| Compound | Space group | System | Method | Remark | Result |
|---|---|---|---|---|---|
| ordered Al0.75Ga0.25Sb | P-43m, No. 215 | - | PET-OMAD-S (machine-learned potential) | - | volume 29.0 Å³/atom |
| ordered SnPtS2Te1.5Se0.5 | - | freestanding sheet | LAK | doubtful: the gap is so narrow that the bands may be crossed or inverted | calculated band gap 0.13 eV |
| MoSTe | P63mc, No. 186 | freestanding sheet, 5 layers | HSE06 hybrid DFT | doubtful | work function 3.24 eV |
| ordered Zn0.5Cd0.5S0.5Se0.5 | I212121, No. 24 | - | Stillinger-Weber (force field) | - | volume 23.7 Å³/atom |
| Zr2Rh2BiSb | R3m, No. 160 | - | DFT (PBE) | - | elastic constant C13 91.24 GPa; elastic constant C33 204.2 GPa; elastic constant C44 57.05 GPa |
| Ta3Ti | Fm-3m, No. 225 | - | PET-OMat-S (machine-learned potential) | - | energy of mixing from Ta and Ti in the Im-3m structure 25.60 meV/atom |
| NaCrO2 | C2/m | neutral O interstitial, 32-atom cell | DFT (PBE) | - | net spin moment of the cell 0.000 μB; largest spin moment on one atom 2.929 μB |
| Al2O3 | R-3, No. 148 | substitutional fluorine on the oxygen site, 1 in 24 | DFT (PBEsol) | - | lattice constant a 4.868 Å; lattice constant c 13.52 Å; mean distance from the doped site to its 4 nearest neighbours 2.135 Å; change in volume per atom 2.441 % |